Q: What does DFT-r2SCAN give for an O7Pa2Sr2(110) slab in Fd-3m (remark: may be polar)?
A: The surface energy is 1.37 J/m².

Task: estimate the DFT-r2SCAN result for CoPdPt in R-3m.
Answer: volume 13.9 Å³ per atom

Task: estimate the DFT-r2SCAN result for Au2N2Ti3 in P-3m1.
Answer: largest atomic moment 0.35 μB, magnetisation 0.15 T, size of the spin polarisation at Fermi level 12 % and lead of parallel spins over the best other order 7 meV per magnetic atom

Task: estimate the r2SCAN+U result for CCu5Ge5O18Zn in P1.
Answer: energy of formation -1.39 eV per atom

Q: What does DFT-r2SCAN give for Be4CdMgTe8Zn2 in P-4?
A: The bulk modulus is 51 GPa.

Q: What does DFT-r2SCAN give for an AuHTh(021) slab in Cmcm?
A: The surface energy is 1.13 J/m².

Q: What does DFT-r2SCAN give for Ba2Nb2O10TaTl in Cmcm?
A: The mean surface energy of the equilibrium shape is 0.44 J/m², the share of the equilibrium shape on its main form of face is 69 %, the flatness of the equilibrium shape is 3.97, the sphericity of the equilibrium shape is 0.66 and the formation energy of a 5 nm particle is -2.876 eV per atom.

Q: What does r2SCAN+rVV10 give for GaLiMgTe3 in I-42d?
A: The static permittivity that screens a point charge is 8.3.

Task: estimate the DFT-r2SCAN result for C41Si39 in P-4.
Answer: shear modulus 205 GPa and Young's modulus 475 GPa

Q: What does r2SCANh give for Bi8Ga14O36RuZr in P2?
A: The computed band gap is 1.74 eV.

Task: estimate the DFT-PBEsol result for IrLiTi2 in P4/nmm.
Answer: shear modulus 43 GPa and Young's modulus 106 GPa

Q: What does DFT-HSE06 give for CuGeSi3As3 in Pmn21?
A: The computed band gap is 0.62 eV.

Task: estimate the r2SCAN+rVV10 result for ZnGa6SnAs8 in F-43m.
Answer: density 5.40 g/cm³, energy above competing phases 17 meV/atom and cohesive energy 3.37 eV/atom

Task: estimate the r2SCAN+U result for Cu6MnO32PbW8 in C2.
Answer: volume 11.4 Å³ per atom

Q: What does r2SCAN+D3 give for Ca2N4SnZr in P2/c?
A: The bulk modulus is 166 GPa.

Task: estimate the r2SCAN+rVV10 result for Be3CdHg2Te6 in Fdd2.
Answer: density 6.52 g/cm³ and cohesive energy 2.81 eV/atom

Task: estimate the DFT-r2SCAN result for AgB3KLa2NaO9 in Ima2.
Answer: shear modulus 43 GPa and Young's modulus 111 GPa

Task: estimate the r2SCAN+rVV10 result for BeCd3Te4 in P-43m.
Answer: density 5.69 g/cm³, energy above competing phases 29 meV/atom and cohesive energy 2.69 eV/atom

Q: What does DFT-r2SCAN give for CuNi3Pt8 in P-3m1?
A: The energy of formation is -0.14 eV per atom.

Task: estimate the r2SCAN+rVV10 result for Ag2Al2GeS8Sn3 in P21.
Answer: volume 22.8 Å³ per atom

Task: estimate the DFT-HSE06 result for CrLiO4Si in Pnma.
Answer: computed band gap 4.55 eV

Q: What does r2SCAN+rVV10, without spin-orbit coupling, at 300 K give for Ga2S3 in Imm2?
A: The density-of-states mass of the electrons is 1.10 mₑ and the density-of-states mass of the holes is 2.79 mₑ.

Q: What does DFT-r2SCAN give for an olivine-type Ca2GeS4(121) slab?
A: The surface energy is 0.56 J/m².

Q: What does DFT-r2SCAN give for Sc4SeTe4 in I4/m?
A: The net moment is 0.00 μB per atom.

Q: What does DFT-r2SCAN give for a C15b Cu5Zr(111) slab?
A: The surface energy is 1.75 J/m².

Q: What does DFT-HSE06 give for B2BaHfO6 in R-3?
A: The computed band gap is 6.70 eV.

Task: estimate the DFT-r2SCAN result for Fe8Sc3Ta in P-4m2.
Answer: largest atomic moment 2.47 μB, magnetisation 0.96 T and size of the spin polarisation at Fermi level 1 %

Task: estimate the r2SCAN with independent particles and HSE06's gap result for Ba3CaMgN6Si2 in Cc (gap: HSE06, wavelength: 589, thickness: 500).
Answer: spread of the onset of absorption between polarisations 0.20 eV, absorption coefficient at 589 nm 0.00 per μm, limiting solar efficiency of a film 500 nm thick 1.9 %, electronic permittivity by independent particles 5.02 and Abbe number 14.9

Task: estimate the r2SCAN+rVV10 result for Al4SnTe4 in I-4.
Answer: net moment 0.00 μB per atom

Q: What does r2SCAN+D4 give for As5H4La6N2 in C2/m?
A: The energy of formation is -1.31 eV per atom.

Q: What does DFT-r2SCAN give for As6Mg4PtRh6 in Im-3m?
A: The energy of formation is -0.67 eV per atom.

Task: estimate the r2SCAN+rVV10 result for Bi10MnTe7 in C2/m.
Answer: exfoliation energy without the dispersion term 10.7 meV/Å²